* BaBiO2Br(100) slab [I4mm, tetragonal], t_film = 4.1 Å: HSE06 VBM depth below vacuum 6.27 eV
* InAl2BP4(11-20) slab [P3m1, trigonal], t_film = 7.5 Å: r²SCAN VBM depth below vacuum 5.45 eV
* alpha-quartz silicon(IV) oxide(0001) slab, t_film = 9.1 Å: PBEsol VBM depth below vacuum 8.38 eV; vs experiment: SiO2 (amorphous): ionisation energy 9.4 eV
* ScSb3SeTe5 [Cm], sheet, 1 layer: LDA (remark: doubtful) VBM depth below vacuum 4.83 eV
* Mg3Zn2O5(010) slab [Immm, orthorhombic], t_film = 8.5 Å: PBEsol VBM depth below vacuum 5.19 eV
* BiScSe2Te [R3m, rhombohedral], 2D form, 1 monolayer: rVV10 (remark: doubtful) VBM depth below vacuum 5.73 eV
* ZrO2 [P42/nmc], (100) surface, 3.6 Å film: optB88-vdW VBM depth below vacuum 6.61 eV
* ferroelectric LiTaO3 [R3c], (11-20) surface, 7.7 Å film: PBE VBM depth below vacuum 7.00 eV
* indium monoarsenide, (110) slab, with a thickness of about 9 Å: PBE VBM depth below vacuum 4.89 eV
* SbBr3 [C2/m], sheet, 2 layers: vdW-DF VBM depth below vacuum 7.09 eV
* boron nitride [P-6m2, hexagonal], 2D form, thickness of 3 layers: HSEsol VBM depth below vacuum 6.61 eV
* GeSi5(100) slab [I-4m2, tetragonal], H-passivated thin film, t = 7.7 Å: WC VBM depth below vacuum 4.67 eV